Computed values

crystal	symmetry	system	theory	remark	result
clean Ru(0001)	-	reaction C4H7O2* → C4H7O* + O* at a full inhibitor layer of butanoic acid (bound by nPrCOOH → C4H7O2* + ½ H2; 6.3 per nm²), 1.57 nm² cell	RPBE//r2SCAN+rVV10	r2SCAN+rVV10 missed its lab check on layers' densities and losses	ΔE‡ 1.13 eV
polar o-phase of HfO2 (Pca2_1) with Sn substituting 3.12% of the cations and 3.12% of the O sites left vacant without charge compensation	-	stress-free, one quasi-random Hf31SnO62 cell, single domain, axis 1 the long one and 3 along the polarization as counted from fluorite	r²SCAN	not checked against measurements	elastic tensor component C44 91 GPa; elastic tensor component C55 86 GPa; elastic tensor component C66 118 GPa
α-quartz silicon(IV) oxide	P3221	copper atom occupying a silicon lattice site, charge +1, spin 2, about C2 symmetry, nucleus: O with 2 Si at 1.59 to 1.63 Å, 4.22 Å from the atom with the most spin, mean of 2 alike	DD-PBE0 on HSE06 geometries	a lower, rearranged state exists	¹⁷O isotropic hyperfine coupling constant -2.18 MHz; oxygen-17 anisotropic hyperfine constant b, defined by A∥ = a + 2b -1.30 MHz; eQV_zz/h at the ¹⁷O nucleus -5.32 MHz; atomic spin population (Voronoi partitioning) 0.024 electrons
β-Si3N4(0001) passivated by 6.0 NH2 and 6.0 NH per nm²	-	etch step (*N)2(*NH)SiF + COF2(g) → (*N)2SiF2 + *NH(COF) (COF2 breaking the Si-N back bond (to *NH)), 1.50 nm² cell	ωB97M-V//r2SCAN+rVV10	not checked against measurements	adsorption energy before reaction (negative if bound) -0.36 eV; energy of reaction, separated reactants to product 1.68 eV
[1-10]-axis Σ3 (552)/(112) asymmetric tilt CSL boundary in Fe (bcc)	-	-	RPBE	the same calculation in r2SCAN missed its lab check	excess energy of the grain boundary per unit area 1.502 J/m^2
dissociation of adsorbed SiCl3I into adsorbed SiCl2I and adsorbed Cl on the Ru/Si-terminated (110) surface of CsCl-type RuSi	-	-	harmonic transition-state theory on r2SCAN+rVV10//rev-vdW-DF2	the same calculation in rev-vdW-DF2 missed its lab check on barriers; only an estimate, as no saddle converged	base-10 logarithm of the forward reaction rate constant in s⁻¹ at 200 °C 9.7; base-10 logarithm of the forward reaction rate constant in s⁻¹ at 300 °C 10.3; base-10 logarithm of the forward reaction rate constant in s⁻¹ at 400 °C 10.7; log10 of the backward rate constant in site⁻¹ s⁻¹ at 300 °C and unit coverages 0.0; log10 of the reaction probability per gas-surface collision at 300 °C -0.1
reaction CuCl* + H* → Cu* + HCl* on Al-terminated θ-CuAl2(001)	-	-	r2SCAN+rVV10//rev-vdW-DF2	the same calculation in rev-vdW-DF2 missed its lab check; a lower minimum lies just before the saddle	activation energy relative to the separately adsorbed reactants 1.68 eV
otherwise H-covered Si(111)	-	reaction Br* + H* → HBr(g) (recombinative desorption) at two neighbouring top atoms (Ge-Br and Ge-H), 1.15 nm² cell	transition-state theory on HSE06-D3(BJ)//r2SCAN+rVV10	r2SCAN+rVV10 missed its lab check on barriers; the products lie above the transition state	log10[k(400 °C)/s⁻¹] -4.6; log10[k(600 °C)/s⁻¹] -0.4; log10[k(800 °C)/s⁻¹] 2.2; log10[k(1000 °C)/s⁻¹] 4.0
metal-ferroelectric-metal stack of (001)-oriented P4mm PbTiO3 and Rh(001) electrodes at zero bias	-	17 cation planes thick, ending in PbO, fcc Rh strained to fit the film, abrupt single-domain model, planes counted from the interface that the polarization points away from	r2SCAN+rVV10	not checked against measurements	average atoms-in-molecules (AIM) charge per cation in cation layer 1 1.39 e; average atoms-in-molecules (AIM) charge per cation in cation layer 2 2.28 e; average atoms-in-molecules (AIM) charge per cation in cation layer 3 1.43 e; average atoms-in-molecules (AIM) charge per cation in cation layer 4 2.29 e; average atoms-in-molecules (AIM) charge per cation in cation layer 5 1.43 e; average atoms-in-molecules (AIM) charge per cation in cation layer 6 2.29 e
MgO	Fm-3m	recoiling O atom, bonded to 6 Mg, 184-atom cell at 0 K, kicked along [0.59 -0.85 -1], 46° from pointing at a bonded neighbour, on a line that passes 0.8 Å from the Mg atom 3.5 Å ahead	r2SCAN molecular dynamics	-	largest single-atom E_kin excluding the struck atom, following a recoil of 11.9 eV 1.1 eV; largest single-atom E_kin excluding the struck atom, following a recoil of 14.3 eV 1.6 eV; largest single-atom E_kin excluding the struck atom, following a recoil of 17.2 eV 2.0 eV; largest single-atom E_kin excluding the struck atom, following a recoil of 20.6 eV 2.4 eV; largest single-atom E_kin excluding the struck atom, following a recoil of 24.8 eV 5.4 eV; largest single-atom E_kin excluding the struck atom, following a recoil of 29.7 eV 8.9 eV
dissociation of adsorbed MoOCl4 into adsorbed MoCl4 and O on CH3-precovered Mo(110) (7.1 CH3 per nm²)	-	1.12 nm² cell	rev-vdW-DF2	this method missed its lab check on clean surfaces' barriers; the barrier may be too high, as the path starts above the reactants' lowest state; the layer rearranges into a higher form than its reference, and a lower one may exist	E_TS relative to the gas-phase reactant -2.22 eV; change in apparent activation energy relative to the clean surface, both measured from the gas phase 3.69 eV
dissociative attachment process e + CH3CHFCH3 → H + CH3CFCH3⁻ in the gas phase	-	parent molecule: 2-fluoropropane	CCSD(T)//ωB97X-D3(BJ)	not checked against measurements	thermochemical onset at 0 K 3.97 eV